Formula & Symmetry & System & Theory & Result \\
\hline
ScPt2Ag & I4/mmm & Ta substituting for Sc, 1 in 8 & PBEsol & N(E) within ~0.4 eV of E$_{F}$ 0.373 states/eV per atom \\
Zr5Ga4 & P63/mcm & - & r²SCAN & N(E) within ~0.4 eV of E$_{F}$ 0.842 states/eV per atom \\
tetragonal nickel cobalt selenide NiCo$_{2}$Se$_{4}$ & No. 141 & S incorporated on the Se sublattice, substitution level 1/16 & N12 & N(E) within ~0.4 eV of E$_{F}$ 0.545 states/eV per atom \\
hexagonal strontium iron nitride Sr$_{3}$FeN$_{3}$ & No. 176 & - & HSE06 & N(E) within ~0.4 eV of E$_{F}$ 0.158 states/eV per atom; highest spin magnetic moment among all atomic sites 2.054 Bohr magnetons \\
monoclinic Pt$_{7}$Cu$_{5}$ intermetallic & No. 5 & Ni incorporated on the Pt sublattice (site 3 of 5), substitution level 1/21 & r2SCAN+rVV10 & N(E) within ~0.4 eV of E$_{F}$ 0.890 states/eV per atom \\
tetragonal lanthanum platinum aluminum germanide La$_{2}$Pt$_{4}$AlGe$_{3}$ & No. 115 & Ba incorporated on the La sublattice, substitution level 1/8 & r2SCAN+SOC & N(E) within ~0.4 eV of E$_{F}$ 0.514 states/eV per atom \\
orthorhombic PbO$_{2}$ (plumbic oxide) & No. 62 & - & PBEsol & N(E) within ~0.4 eV of E$_{F}$ 0.578 states/eV per atom \\
hexagonal hafnium tin nitride Hf$_{3}$SnN$_{2}$ & No. 194 & neutral Hf vacancy defect (6-fold site), 36-atom simulation cell & PBEsol & N(E) within ~0.4 eV of E$_{F}$ 0.312 states/eV per atom \\
cubic MgFe$_{2}$ intermetallic & No. 227 & - & AM05 & N(E) within ~0.4 eV of E$_{F}$ 1.007 states/eV per atom; spin polarization around the Fermi energy -19.23 %; highest spin magnetic moment among all atomic sites 1.625 Bohr magnetons \\
trigonal Nb$_{3}$V$_{4}$Sn$_{2}$ intermetallic & No. 164 & neutral vanadium vacancy defect (next to 1 V), 36-atom simulation cell & PBEsol & N(E) within ~0.4 eV of E$_{F}$ 1.014 states/eV per atom; spin polarization around the Fermi energy -0.87 %; total magnetic moment per cell 0.603 Bohr magnetons; highest spin magnetic moment among all atomic sites 0.287 Bohr magnetons \\
Ta5Nb3C8 & R-3m & O substituting for C (site 1 of 4), 4.17% O & r²SCAN & N(E) within ~0.4 eV of E$_{F}$ 0.315 states/eV per atom \\
MoN & P3m1 & Cr substituting for Mo, 1 in 18 & PBEsol & N(E) within ~0.4 eV of E$_{F}$ 0.548 states/eV per atom; spin polarization around the Fermi energy 3.66 %; total magnetic moment per cell 1.37 Bohr magnetons; highest spin magnetic moment among all atomic sites 1.350 Bohr magnetons \\